{"formula": "Y2ScInN4", "sg": "I4/mmm", "xc": "DFT-r2SCAN", "electron effective mass [m_e]": 0.18}
{"formula": "ordered Sr₀.₇₅Ca₀.₂₅O", "sg": "No. 65", "xc": "MS-PBEl", "remark": "doubtful", "electron effective mass [m_e]": 0.55}
{"formula": "Cd₄BeTe₅", "sg": "No. 44", "xc": "DFT-PBEsol", "electron effective mass [m_e]": 0.09}
{"formula": "Cd₂Be₄S₃Se₃", "sg": "No. 156", "xc": "DFT-PBEsol", "electron effective mass [m_e]": 0.26}
{"formula": "HfZr₂SSe₅", "sg": "No. 156", "xc": "mBEEF", "electron effective mass [m_e]": 0.55}
{"formula": "Ag2In2TeSe3", "sg": "C2", "xc": "HISS+SOC", "electron effective mass [m_e]": 0.11}
{"formula": "FeAlGa", "sg": "No. 43", "xc": "DFT-HSE06", "remark": "doubtful", "electron effective mass [m_e]": 2.37}
{"formula": "Ca₄MgZnO₆", "sg": "No. 12", "xc": "DFT-r2SCAN", "electron effective mass [m_e]": 0.43}